DFT results

HSE06 hybrid DFT gives Ca on Al's site next to Sc on Al's site in wurtzite AlN in P63mc (charge +1, spin 1, about Cs symmetry, nucleus: Al with 4 N at 1.85 to 1.91 Å, 1.91 Å from the atom with the most spin, mean of 2 alike) (remark: the isotropic part lacks core polarization) a ²⁷Al isotropic hyperfine coupling constant of -13.9 MHz and a b(²⁷Al) = (A∥ − A_iso)/2 of 0.38 MHz.
r²SCAN on HSE06 geometries predicts that an Ag_{Hf} center in HfZrO4 in #7 (polar orthorhombic phase, Hf and Zr in alternate (001) planes, charge +1, spin 1, about C1 symmetry, nucleus: O with 2 Hf at 2.13 to 2.30 Å, 2 Zr at 2.15 to 2.30 Å and 1 O at 2.35 Å, 2.35 Å from the atom with the most spin) (remark: a lower, rearranged state exists) has a ¹⁷O quadrupolar coupling constant CQ of 2.05 MHz and a ∫(ρ↑ − ρ↓) dV over the atom's Voronoi cell of 0.143 electrons.
DD-RSH-CAM gives Ru on Si's site in Si2CN4 in Aea2 a nearest-neighbour Ru–N distance, charge state -4 of 2.08 Å and an off-centre displacement of the Ru atom at charge -4 of 0.68 Å.
rev-vdW-DF2 gives C2H4 adsorbed on Al-terminated Ni2Al3(10-11) a shortest C–Al bond length between adsorbate and surface of 2.03 Å, a longest intra-adsorbate C-H bond length of 1.11 Å and a length of the C–C bond in the adsorbed state of 1.54 Å.
rev-vdW-DF2 predicts that the band of the Si-H stretch of SiH3 bonded to Ge (one mode per cell) at the reacting site after the step Si2H6(g) → SiH3* + SiH3* (at two bonded surface atoms (bare Si and bare Ge)) on Si(110) slab with H atoms on the remaining surface sites (1.3 nm² surface cell) (remark: not checked against measurements; the product may have lower forms) has an IR band intensity per simulation cell (electric field along the surface normal) of 0.0 km/mol.
HSE06 hybrid DFT predicts that Co migration by the interstitial mechanism in zinc-blende GaP in F-43m (path: the lowest for long-range travel, charge +1) (remark: a rival form or path lies close; not checked against measurements) has an activation volume for migration (positive when the barrier increases with pressure) of 5.1 Å³, a lowest slope of migration energy vs. tensile biaxial strain in the (001) plane among hop orientations of -39 meV/%, a rate of change of the diffusion barrier with equibiaxial tensile strain in the (001) plane, highest value over orientations of -28 meV/%, a smallest signed change in migration barrier per unit tensile strain over all orientations, uniaxial stress along [110] of -31 meV/% and a highest change in migration barrier per unit tensile strain over all orientations, uniaxial stress along [110] of -8 meV/%.
PBEsol (partly with r²SCAN force constants) + T-matrix and Boltzmann transport predicts that an Au_{Hf} center in monoclinic HfO2 (orientationally averaged, 1×10²⁰ cm⁻³ defects in the -3 charge state, Au displaced on relaxation into an interstitial–vacancy-like pair, without phonon–carrier scattering) (remark: the same calculation in r2SCAN missed its lab check on dopants that give free carriers; the defect's scattering is probably a little low; the host's anharmonic force constants fit less well than usual) has a κph at 300 K for a 20 nm phonon-boundary scattering length of 3.98 W m⁻¹ K⁻¹, a κph at 300 K for a 100 nm phonon-boundary scattering length of 5.32 W m⁻¹ K⁻¹ and a κph at 300 K for a 1000 nm phonon-boundary scattering length of 6.95 W m⁻¹ K⁻¹.
rev-vdW-DF2//r²SCAN+rVV10 predicts that the ligand transfer F* + SiHCl(CH3)2 → Cl* + SiHF(CH3)2, which hands Cl to a top Ga atom (originally bonded to 6 F) on sixfold-coordinated site on GaF3(01-12) (2.01 nm² supercell) (remark: r2SCAN+rVV10 missed its lab check on barriers; a lower path may exist; a more strongly bound state lies off this path) has an overall activation barrier including product desorption (maximum energy increase from any state to a subsequent one) of 1.08 eV.